## an O vacancy near the interface of amorphous Y2O3 on amorphous SiO2, 4.3 Å into the amorphous SiO2 from interface 1, at a site bonded to 2 Si, Fermi level at the VBM of amorphous Y2O3, against O2 molecules
DFT-r2SCAN results
remark: one site in one model; not converged with the cell's size; not checked against measurements
formation energy (charge +2): 3.78 eV

## single Co adatom on Pd-substituted Ta(110) (Pd in 1/4 of the top layer)
transition-state theory on PBEsol with r2SCAN+rVV10's prefactor results
remark: not checked against measurements; functionals disagree on its spin; the added element's arrangement is assumed; the prefactor is assumed, and may be tenfold off
rate per path of exchange with a surface atom (25 °C): 17 s⁻¹
rate per path of exchange with a surface atom (100 °C): 3200 s⁻¹
rate per path of exchange with a surface atom (250 °C): 1.3e+06 s⁻¹
rate per path of exchange with a surface atom (400 °C): 3.5e+07 s⁻¹

## Ga–As oxidation by Br₂(aq) in GaAs modeled as the Ga(OH)₂(H₂O)-AsH₂ cluster, with 3 extra water molecules treated explicitly, 1 mol L⁻¹ etchant, oxidation via a multistep mechanism
PBE0-D3(BJ)/SMD//B3LYP-D4 results
remark: this method missed its lab check; rough, as its top isn't a saddle; the metal has fewer neighbors than in many solids, so may react far more easily than its film; the metal may hold too few waters; ωB97M-V's barriers on metals are below measured ones
Gibbs energy barrier at 25 °C (largest rise from the reactants or any minimum reached first): 23.1 kJ/mol
log10 of the Eyring rate per bond in s⁻¹ (25 °C, 1 mol/L of etchant): 8.8

## monoclinic gallium oxide, C at the O position neighboring an O vacancy, O sites: CN = 4 to Ga, d_avg = 2.01 Å, and CN = 3 to Ga, d_avg = 1.87 Å, M = 1 μB (q = -1), 0 μB (q = -2), metastable at q = -1
r2SCAN + one-dimensional multiphonon theory with HSE06 coupling results
remark: one charge is never the lowest (negative U); the carrier changes its orbital on the way; such values missed their lab check badly, and real capture can be far faster
direct multiphonon capture cross-section at 300 K (electron capture at charge -1): 1.4e-18 cm²

## aluminum nitride, Se at the N position, charge 0, spin 1/2, about Cs symmetry, nucleus: Al with 3 N at 1.88 to 1.89 Å, 1 Se at 2.36 Å and 2 Al at 2.62 to 2.64 Å, with the most spin
DFT-HSE06 results
remark: the isotropic part lacks core polarization
principal ²⁷Al hyperfine value (smallest in size): 231 MHz
principal ²⁷Al hyperfine value (middle in size): 231 MHz
principal ²⁷Al hyperfine value (largest in size): 322 MHz

## germanium, Ga-vacancy complex, at the measured lattice, charge -3, atom: Ge with 4 Ge at 2.49 to 3.20 Å, 2.0 Å from the defect
DFT-r2SCAN results
Bader charge of Ge (ground state): 0.03 e
change in the Bader charge of Ge (from the perfect crystal): 0.03 e

## the aqueous cleavage of the Si-O bond of Si(NH2)(OH)2-OSiH3 (a cluster model of silicon oxynitride) by H2PO4⁻, 3 further explicit waters, etchant at 1 mol/L, associative path
B3LYP-D4/C-PCM results
remark: this method missed its lab check; probably overstates the barrier, as another protonated group would leave first
Gibbs energy rise at 25 °C (between the two points that set ωB97M-V's barrier): 61.6 kJ/mol

## amorphous gallium zinc oxide with an atomic Ga:Zn ratio of 1:1, Ga atom (bonded to 5 O; 3.63 Å from the defect) at interstitial H (charge -1; as H on metal; nearest metals Zn at 1.6 Å, Zn at 2.0 Å, Zn at 3.2 Å, Ga at 3.2 Å and Zn at 3.5 Å)
LAK on r2SCAN geometries results
remark: such values missed their lab check; a learned potential made the glass; usually not the lowest form at this charge; the sign means little, as η is near 1
quadrupole coupling C_Q of ⁷¹Ga: -16.5 MHz

## hafnon (hafnium silicate), Al at the Si position neighboring an O vacancy, charge +1, atom: Hf with 7 O at 2.00 to 2.26 Å, 2.3 Å from the defect
PBEsol ΔSCF on r2SCAN geometries results
remark: such values missed their lab check, which had only other elements; the frozen core may make Hf's shifts 10 to 20% too large
core-level Hf 4f binding-energy shift (relative to the perfect crystal): 0.58 eV

## Ir(111) with fcc-site O at one-quarter-monolayer coverage in a (2×2) arrangement, band of the symmetric C-H stretch of CH3 bonded to Pt (3 modes per cell) at the reacting site after the step Pt(MeCp)Me3 → C9H15Pt* + H* (Pt(MeCp)Me3 dissociates at a C-H bond of the ring's methyl), in-plane cell area of 1.0 nm²
DFT-PBEsol results
remark: not checked against measurements; the product may have lower forms
infrared intensity (per cell, field normal to the surface): 27 km/mol

## monoclinic HfO2 in P21/c, F on O's site next to Y on Hf's site, in its lowest form at each charge
DD-r2SCAN results
remark: not checked against measurements
relaxation volume (charge +1, Fermi level at the valence band top): 6.1 Å³
relaxation volume (charge +1, Fermi level at the conduction band bottom): 7.3 Å³

## reaction HCOOH* → HCO* + OH* on Ru(10-15) precovered with 1.2 dmpd per nm², 1.69 nm² cell, dmpd: 2,4-dimethylpentadienyl
r2SCAN+rVV10//rev-vdW-DF2 results
remark: the same calculation in rev-vdW-DF2 missed its lab check on clean surfaces' barriers; any barrier to entering the layer is left out
energy of the transition state relative to the gas-phase reactant: -0.97 eV

## amorphous In-Ga-Zn-O (In:Ga:Zn = 1:4:1), random atom, without defects
HSE06 ΔSCF on r2SCAN geometries results
remark: not checked against measurements; a learned potential made the glass
core-level O 1s binding-energy shift (relative to its element's mean in the defect-free film, highest of 64 sites): 1.12 eV
scatter (1σ) of the core-level O 1s binding-energy shift (over 64 sites): 0.44 eV
core-level O 1s binding-energy shift (relative to its element's mean in the defect-free film, mean over the 12 sites where it's bonded to 2 Ga and 1 Zn): -0.02 eV
core-level O 1s binding-energy shift (relative to its element's mean in the defect-free film, mean over the 14 sites where it's bonded to 3 Ga): 0.07 eV
core-level O 1s binding-energy shift (relative to its element's mean in the defect-free film, mean over the 3 sites where it's bonded to 3 Ga and 1 Zn): 0.21 eV
core-level O 1s binding-energy shift (relative to its element's mean in the defect-free film, mean over the 15 sites where it's bonded to 1 In and 2 Ga): -0.10 eV

## 4H-silicon carbide, interstitial Mo atom, 4H polytype, charge +2, spin 1, about Cs symmetry, nucleus: Si with 4 C at 1.77 to 2.07 Å and 1 Mo at 2.20 Å, 2.2 Å from the atom with the most spin
DFT-HSE06 results
remark: the ground state is unsure; the isotropic part lacks core polarization
isotropic ²⁹Si hyperfine coupling a: 12.4 MHz
axial ²⁹Si hyperfine coupling b (A∥ = a + 2b): -0.77 MHz

## magnesium oxide, Al at the Mg position neighboring Ti at the Mg position, charge +1, spin 1, about C2v symmetry, nucleus: O with 5 Mg at 2.08 to 2.12 Å and 1 Ti at 2.14 Å, 2.14 Å from the atom with the most spin, mean of 2 alike
PBEsol on HSE06 geometries results
isotropic ¹⁷O hyperfine coupling a: -1.40 MHz
axial ¹⁷O hyperfine coupling b (A∥ = a + 2b): -2.04 MHz
net spin on the atom (in its Voronoi cell): 0.038 electrons

## polar Pca2₁ phase of ZrO₂ doped with C on 1.56% of anion sites and compensated by vacancies on 1.56% of O sites, cell and ions relaxed to zero stress, Zr₃₂CO₆₂ cell, single-domain state, 1 along the long axis, 3 along P measured from the fluorite phase
DFT-PBEsol results
remark: not checked against measurements
elastic constant C11: 350 GPa
elastic constant C22: 388 GPa
elastic constant C33: 385 GPa
elastic constant C23: 134 GPa
elastic constant C13: 115 GPa
elastic constant C12: 143 GPa

## c-indium oxide, Al at the In position neighboring Mg at the In position, charge 0, spin 1/2, on the In site with 6 O at a mean 2.18 Å and the In site with 6 O at a mean 2.19 Å, about C1 symmetry, nucleus: Mg with 5 O at 2.01 to 2.28 Å, part of the defect, 2.6 Å from the atom with the most spin
DFT-HSE06 results
remark: a lower, rearranged state exists; the isotropic part lacks core polarization
isotropic ²⁵Mg hyperfine coupling a: 3.71 MHz
axial ²⁵Mg hyperfine coupling b (A∥ = a + 2b): -0.17 MHz

## aqueous complexation reaction [Fe(H₂O)₆]³⁺ + C₆H₈N₃O₂⁻ = [Fe(C₆H₉N₃O₂)(OH)(H₂O)₃]²⁺ + 2 H₂O, ligand, in any protonation state: L-histidinate
ωB97M-V/C-PCM//B3LYP-D4 with no outer waters results
remark: the same calculation in ωB97M-V/SMD missed its lab check
log10 of the binding constant at 25 °C: 43.2

## SiF₃(NHBH₂) + H₃PO₄ → BH₂(NH₂) + SiF₃(OP(O)(OH)₂) in aqueous solution, in pure water, 1 M undissociated molecules, continuum solvation only
r2SCAN-D4/SMD//B3LYP-D4 results
remark: checked against only a few measurements
Gibbs energy of reaction at 25 °C: -34.2 kJ/mol

## HfH(NH₂)Cl₂* dissociation to Hf(NH₂)Cl₂* + H* on the HfN(100) surface exposing both Hf and N
rev-vdW-DF2 results
remark: this method missed its lab check
activation barrier from the adsorbed reactant: 1.52 eV

## amorphous In-Ga-Zn-O (In:Ga:Zn = 3:2:1), O atom (bonded to 4 In at 2.09 to 2.30 Å), melt-quench model no. 8, without defects
LAK on r2SCAN geometries results
remark: such values missed their lab check; a learned potential made the glass
quadrupole coupling C_Q of ¹⁷O: 2.69 MHz

## SnF4(001), reaction Sn* + 4 F* + 2 THF(g) → Sn vacancy + SnF4(THF)2(g) at a top Sn atom (originally bonded to 6 F), 1.65 nm² cell
ωB97M-V//r2SCAN+rVV10 results
remark: not checked against measurements
overall reaction energy per atom removed: 2.15 eV

## the aqueous cleavage of the Si-Si bond of Si(SiH3)(OH)2-SiH3 (a cluster model of silicon) by water, 1 further explicit water, in pure water, associative path
ωB97M-V/SMD//B3LYP-D4 results
remark: this method missed its lab check
electronic energy of the reactant complex relative to the separated reactants: -34.8 kJ/mol
electronic energy of the first transition state relative to the separated reactants (Si-O forms and 2 H transfers): 67.3 kJ/mol
electronic energy of the intermediate relative to the separated reactants (adduct): 50.1 kJ/mol
electronic energy of the second transition state relative to the separated reactants (Si-Si breaks and H transfer): 73.8 kJ/mol
electronic energy of the product complex relative to the separated reactants: -134.4 kJ/mol

## silanol-terminated SiO₂(101) in the α-cristobalite structure, α_OH = 4.9 OH/nm² (single silanols only), reaction O-Mg(EtCp)* + O3 → O-Mg(EtCpO3)* (oxidant's insertion; following O-H* + Mg(EtCp)2 → O-Mg(EtCp)* + EtCpH; the grafted Mg is bonded to one O and one OH of the surface), A = 1.63 nm² per surface cell
transition-state theory on r2SCAN+rVV10 results
remark: not checked against measurements; one determinant describes ozone poorly
log10 of the rate of crossing the barrier in s⁻¹ (from the gas at 1 Torr, per free site, 100 °C): 2.6
log10 of the rate of crossing the barrier in s⁻¹ (from the gas at 1 Torr, per free site, 200 °C): 2.3
log10 of the rate of crossing the barrier in s⁻¹ (from the gas at 1 Torr, per free site, 300 °C): 2.1
log10 of the rate of crossing the barrier in s⁻¹ (from the gas at 1 Torr, per free site, 400 °C): 2.0
log10 of the rate constant of crossing the barrier in s⁻¹ (from the adsorbed state, 100 °C): 6.2
log10 of the rate constant of crossing the barrier in s⁻¹ (from the adsorbed state, 200 °C): 7.3